Calculated properties

transition-state theory on r²SCAN+rVV10 gives the reaction [C11H19O2]* + MoCl5 → Cl* + [C11H19O2]MoCl4* at a full inhibitor layer of 2,2,6,6-tetramethyl-3,5-heptanedione (enol) (bound by Hthd + OH* → C11H19O2* + H2O; 1.4 per nm²), less one molecule per cell, on amorphous SiO2 with 4.1 OH per nm² (1.45 nm² cell, gas at 10 Pa) (remark: not checked against measurements; from a constrained structure, not a true saddle; one patch of a glass that a learned potential made; the slab has a lower form; with estimated vibrations) a log10 of the prefactor of the reaction from the adsorbed state in s⁻¹ at 400 °C of 13.2 and a lg(k/s⁻¹) for the reaction starting from the adsorbed state, 400 °C of -18.6.

transition-state theory on r²SCAN+rVV10 gives the reaction Ru(EtCp)2 → Ru(EtCp)* + EtCp* (Ru(EtCp)2 = bis(ethylcyclopentadienyl)ruthenium) at a full inhibitor layer of bis(dimethylamino)dimethylsilane (bound by SiMe2(NMe2)2 → SiC4H12N* + C2H6N*; 1.3 per nm²) on bare W(110) surface (1.48 nm² periodic slab, gas held at 10 Pa) (remark: not checked against measurements; from a constrained structure, not a true saddle; the inhibitors move aside, over an unknown barrier; with estimated vibrations) a log10 of the prefactor of the reaction from the adsorbed state in s⁻¹ at 250 °C of 12.6 and a lg(k/s⁻¹) for the reaction starting from the adsorbed state, 250 °C of -9.9.

transition-state theory on r²SCAN+rVV10 predicts that the reaction N-H* + Ru(PhEt)(Et-chd) → N-Ru(Et-chd)(PhEt·H)* (Ru(PhEt)(Et-chd) = (1-ethyl-1,4-cyclohexadiene)(ethylbenzene)ruthenium) at a full inhibitor layer of butanal (bound by butanal → C4H8O*; 0.9 per nm²) on amorphous Si3N4 with 4.3 NH2 and 4.3 NH per nm² (1.16 nm² cell, gas at 10 Pa) (remark: not checked against measurements; an unconfirmed saddle; its edge-sharing tetrahedra may be unusually reactive; one patch of a glass that a learned potential made; the slab has a lower form; with estimated vibrations) has a log10 of the prefactor of the reaction from the adsorbed state in s⁻¹ at 250 °C of 12.6 and a lg(k/s⁻¹) for the reaction starting from the adsorbed state, 250 °C of -6.7.

transition-state theory on r²SCAN+rVV10 predicts that the reaction H2 → H* + H* (on the surface's metal atoms) on Cu(100), with half a layer of Cl in fourfold hollows (c(2×2)) (1.01 nm² cell, gas at 10 Pa) (remark: this method missed its lab check on barriers; with estimated vibrations) has a log10 of the prefactor of the reaction from the adsorbed state in s⁻¹ at 250 °C of 9.2 and a lg(k/s⁻¹) for the reaction starting from the adsorbed state, 250 °C of -5.3.

transition-state theory on r²SCAN+rVV10 gives the reaction O-[C3H7Cl2Si]* + Hf(NMe2)4 → O-Hf(NMe2)3* + [C3H7Cl2Si]NMe2* (Hf(NMe2)4 = tetrakis(dimethylamido)hafnium) at a full inhibitor layer of trichloro(propyl)silane (bound by Si(nPr)Cl3 + H* → SiC3H7Cl2* + HCl; 2.5 per nm²) on a-HfO₂ (6.7 OH/nm²) (1.19 nm² periodic slab, gas held at 10 Pa) (remark: not checked against measurements; one patch of a glass that a learned potential made; with estimated vibrations) a log10 of the prefactor of the reaction from the adsorbed state in s⁻¹ at 250 °C of 8.6 and a lg(k/s⁻¹) for the reaction starting from the adsorbed state, 250 °C of -16.5.

transition-state theory on r²SCAN+rVV10 predicts that the reaction HfCp(NMe2)3 → Hf(C5H5)(NMe2)2* + NMe2* (HfCp(NMe2)3 = (cyclopentadienyl)tris(dimethylamido)hafnium) at a full inhibitor layer of butanoic acid (bound by nPrCOOH → C4H7O2* + ½ H2; 6.3 per nm²), less one molecule per cell, on bare Ru(0001) surface (1.57 nm² periodic slab, gas held at 10 Pa) (remark: not checked against measurements; from a constrained structure, not a true saddle; with estimated vibrations) has a log10 of the prefactor of the reaction from the adsorbed state in s⁻¹ at 250 °C of 8.4 and a lg(k/s⁻¹) for the reaction starting from the adsorbed state, 250 °C of -46.5.

transition-state theory on r²SCAN+rVV10 predicts that the reaction Ru(chd)(CO)3 → C9H7O3Ru* + H* (by C-H scission, on the surface's metal atoms; Ru(chd)(CO)3 = tricarbonyl(1,3-cyclohexadiene)ruthenium) at a full inhibitor layer of acetic acid (bound by AcOH → C2H3O2* + ½ H2; 5.6 per nm²) on clean TiN (100) facet (1.78 nm² periodic slab, gas held at 10 Pa) (remark: not checked against measurements; from a constrained structure, not a true saddle; its electronic state is in doubt; with estimated vibrations) has a log10 of the prefactor of the reaction from the adsorbed state in s⁻¹ at 250 °C of 12.3 and a lg(k/s⁻¹) for the reaction starting from the adsorbed state, 250 °C of -23.7.

transition-state theory on r²SCAN+rVV10 predicts that the reaction [C5H7O2]* + MoCl5 → Cl* + [C5H7O2]MoCl4* at a full inhibitor layer of acetylacetone (enol) (bound by Hacac + OH* → C5H7O2* + H2O; 3.6 per nm²), less one molecule per cell, on a-Al₂O₃ (7.2 OH/nm²) (1.11 nm² periodic slab, gas held at 10 Pa) (remark: not checked against measurements; an unconfirmed saddle; one patch of a glass that a learned potential made; the slab has a lower form; with estimated vibrations) has a log10 of the prefactor of the reaction from the adsorbed state in s⁻¹ at 400 °C of 10.3 and a lg(k/s⁻¹) for the reaction starting from the adsorbed state, 400 °C of -1.8.

transition-state theory on r²SCAN+rVV10 predicts that the reaction SiMe2(NMe2)2 → SiMe2(NMe2)* + NMe2* (SiMe2(NMe2)2 = bis(dimethylamino)dimethylsilane) on a-Ta₂O₅ (4.7 OH/nm²) (1.27 nm² periodic slab, gas held at 10 Pa) (remark: this method missed its lab check on sticking probabilities; one patch of a glass that a learned potential made; the slab has a lower form; with estimated vibrations) has a log10 of the prefactor of the reaction from the adsorbed state in s⁻¹ at 250 °C of 14.5 and a lg(k/s⁻¹) for the reaction starting from the adsorbed state, 250 °C of 4.0.

transition-state theory on r²SCAN+rVV10 predicts that the reaction [C4H9S]* + SiH2(NEt2)2 → NEt2* + [C4H9S]SiH2(NEt2) (SiH2(NEt2)2 = bis(diethylamino)silane) at a full inhibitor layer of butanethiol (bound by BuSH → C4H9S* + ½ H2; 5.9 per nm²), less one molecule per cell, on bare Mo(110) surface (1.54 nm² periodic slab, gas held at 10 Pa) (remark: not checked against measurements; from a constrained structure, not a true saddle; with estimated vibrations) has a log10 of the prefactor of the reaction from the adsorbed state in s⁻¹ at 250 °C of 11.7 and a lg(k/s⁻¹) for the reaction starting from the adsorbed state, 250 °C of -35.4.

transition-state theory on r²SCAN+rVV10 predicts that the reaction [C6H5N]H* + Ru(EtCp)2 → [C6H5N]Ru(EtCp)* + EtCpH (Ru(EtCp)2 = bis(ethylcyclopentadienyl)ruthenium) at a full inhibitor layer of aniline (bound by aniline + OH* → C6H6N* + H2O; 2.7 per nm²), less one molecule per cell, on a-TiO₂ (4.1 OH/nm²) (1.46 nm² periodic slab, gas held at 10 Pa) (remark: not checked against measurements; an unconfirmed saddle; one patch of a glass that a learned potential made; with estimated vibrations) has a log10 of the prefactor of the reaction from the adsorbed state in s⁻¹ at 250 °C of 14.1 and a lg(k/s⁻¹) for the reaction starting from the adsorbed state, 250 °C of -8.1.